Calculated properties

1. adsorbed CF3 on TMS-capped α-cristobalite SiO2(101), 2.4 O-TMS/nm² and 2.4 OH/nm², coverage 0.61 per nm², reacted: split into C2H3F2 (with CH3 from the surface, unbound) and F (on Si), 1 C-F bond opened: HSE06-D3//r2SCAN+rVV10 (remark: not checked against measurements; one of several forms of this termination; other products may be lower) reactive adsorption energy from the gas (negative if exothermic) -2.14 eV
2. amorphous indium gallium zinc oxide with an atomic ratio of In:Ga:Zn = 1:2:1, Ga atom (bonded to 4 O; 3.69 Å from the defect) at an O vacancy holding one H (charge -1; as H on metal; the missing O was bonded to 3 In and 1 Ga; nearest metals Ga at 2.3 Å, In at 2.3 Å, In at 2.4 Å, In at 2.5 Å and Zn at 3.1 Å): HSE06 on r2SCAN geometries (remark: such values missed their lab check; a learned potential made the glass; it may ionize in a larger cell; metals trap two of the electrons, and in HSE06 such forms are almost never as stable as charge +1; includes a lasting rearrangement of the glass) quadrupole coupling C_Q of ⁷¹Ga 16.7 MHz
3. amorphous InGaZnO4 (cooled at 270 K/ps), O atom (bonded to 2 In and 1 Ga; 3.41 Å from the defect) at interstitial H (charge -1; as a hydroxyl; nearest metals Ga at 2.4 Å, In at 2.5 Å, Zn at 2.5 Å, In at 2.8 Å and In at 2.8 Å): r2SCAN (remark: not checked against measurements; a learned potential made the glass; metals trap two of the electrons, and in HSE06 such forms are almost never as stable as charge +1; includes a lasting rearrangement of the glass; without the cell's charged background, about 0.2 eV higher per unit of positive charge; with the core hole its sign may differ) initial-state O 1s binding-energy shift (relative to its element's mean in the defect-free film) -0.32 eV, initial-state O 1s binding-energy shift (relative to the same atom without the defect) -0.78 eV
4. the gas-phase ion-pair formation e⁻ + TiOCl → TiO⁺ + Cl⁻ + e⁻: PBE0-D3(BJ)//ωB97X-D3(BJ) (remark: not checked against measurements) thermochemical threshold energy at 0 K 7.96 eV
5. reaction Ti(Cp)* → Ti* + (Cp)* on Si-terminated TiSi(210) (axes b < c < a): optB88-vdW//rev-vdW-DF2 (remark: the same calculation in rev-vdW-DF2 missed its lab check; DFT didn't follow the whole path) activation barrier from the adsorbed reactant 1.82 eV
6. amorphous In-Ga-Zn oxide (In:Ga:Zn = 4:2:3), Zn atom (bonded to 4 O; to 5 O without the defect; 3.38 Å from the defect) at interstitial H (charge -1; as H on metal; nearest metals In at 1.8 Å, In at 2.0 Å, Ga at 2.8 Å, Zn at 3.3 Å and Zn at 3.4 Å): HSE06 on r2SCAN geometries (remark: such values missed their lab check; a learned potential made the glass; usually not the lowest form at this charge; includes a lasting rearrangement of the glass) quadrupole coupling C_Q of ⁶⁷Zn -27.7 MHz
7. clean Si(001)-2×1, band of the umbrella of SiH3 bonded to Si (mixed with the wag of SiH2 bonded to C and Si; one mode per cell) at the reacting site after the step Si2H6(g) → Si2H5* + H* (at the two atoms of one dimer (bare Si and bare C)), 2.4 nm² cell: rev-vdW-DF2 (remark: the product may have lower forms) harmonic wavenumber 831 cm-1
8. hexagonal ZrP, r²SCAN geometry: LAK + Boltzmann transport with a constant mean free path (remark: the same calculation in r2SCAN missed its lab check) apparent carrier density from the size of the mean Hall coefficient at 295 K 0.622 ×10²² cm⁻³, Hall mobility at 295 K per nm of mean free path 4.06 cm²/(V s)
9. Si2N2O [Cmc21], P on Si's site next to interstitial H, charge +1, spin 1/2, about C1 symmetry, nucleus: Si with 1 O at 1.61 Å and 3 N at 1.71 to 1.78 Å, 2.88 Å from the atom with the most spin: DD-PBE0 on HSE06 geometries (remark: this charge is never the stable one; the isotropic part lacks core polarization) isotropic ²⁹Si hyperfine coupling a -1.42 MHz, axial ²⁹Si hyperfine coupling b (A∥ = a + 2b) -0.52 MHz
10. polar orthorhombic (Pca21) HfO2 with C on 3.12% of the cation sites, cell relaxed to zero stress, single Hf31CO64 SQS, all units switched together through Pbcm, oxygen penetrating the cation planes: r2SCAN (remark: the same calculation in r2SCAN+rVV10 missed its lab check; real films switch at far lower fields) intrinsic coercive field from the path's steepest slope (forward) 22.4 MV/cm, intrinsic coercive field from the path's steepest slope (backward) 31.5 MV/cm
11. gaseous triethylamine (NEt3), C atom (bonded to 2 H, N and C; one of 3 alike), one molecule in free space: r2SCAN on r2SCAN+rVV10 geometries Bader charge of C (ground state) 0.38 e, Bader charge of C (with the core hole, counting its charge) -0.75 e
12. ZnEt2 adsorbed on bare Ge(100), with buckled dimers (p(2×2)), adsorbed as the whole molecule, 0.78 per square nanometre: rev-vdW-DF2//r2SCAN+rVV10 (remark: the same calculation in r2SCAN+rVV10 missed its lab check; at best metastable, as a reacted form is lower in r2SCAN+rVV10) adsorption energy (negative if bound) -0.75 eV
13. amorphous indium gallium zinc oxide with an atomic ratio of In:Ga:Zn = 3:2:1, O atom (neighbours Ga at 1.83 Å (which has 4 O), In at 2.18 Å (5 O), In at 2.21 Å (5 O); 2.43 Å from the defect) at interstitial H (charge -1; as H on metal; nearest metals Ga at 1.6 Å, In at 2.5 Å, In at 2.7 Å, Ga at 3.2 Å and Ga at 3.3 Å): LAK on r2SCAN geometries (remark: such values missed their lab check; a learned potential made the glass; usually not the lowest form at this charge; includes a lasting rearrangement of the glass) quadrupole coupling C_Q of ¹⁷O 6.52 MHz, field-gradient asymmetry η 0.30
14. ZnF2(110), top Zn atom (originally bonded to 5 F) carrying 1 TMEDA (TMEDA = tetramethylethylenediamine), 1.65 nm² cell: r2SCAN+rVV10 Bader charge of the Zn atom 1.46 e, total Bader charge of the ligands 0.31 e, outward displacement of the Zn atom 0.34 Å, length of the Zn atom's shortest bond to the surface 2.04 Å, number of the Zn atom's remaining bonds to the surface 5
15. hydroxylated monoclinic HfO2(-111), with 2.3 terminal OH and 2.3 bridging OH per nm², surface Hf atom (bonded to 6 O, and to C of the adsorbate; 1.6 Å below the adsorbate-free surface's top heavy atom) beside intact adsorbed hexafluorobutadiene, coverage 0.76 per nm²: PBEsol ΔSCF on r2SCAN+rVV10 geometries (remark: its lab check passed, but had no case like this; a bond of the surface opens; less sure for a transition metal in a compound) core-level Hf 4f7/2 binding-energy shift (relative to the substrate's own line) -0.29 eV
16. 4H-SiC, barium dopant on a silicon site (Ba(Si)), 1×10²⁰ cm⁻³ defects of charge -2 on quasi-cubic Si sites of the 4H lattice, at 300 K within the RTA, ignoring scattering by free carriers: r2SCAN + T-matrix and Boltzmann transport (remark: this method missed its lab check on dopants that give free carriers; the defect's scattering is probably a little low) phonon frequency (below which 50% of the heat is carried) 4.6 THz, phonon mean free path (below which 50% of the heat is carried) 160 nm